Calculated properties

| Crystal | Space group | Functional | E_form [eV atom⁻¹] |
|---|---|---|---|
| MgRhPd14 | Amm2 | r²SCAN | -0.10 |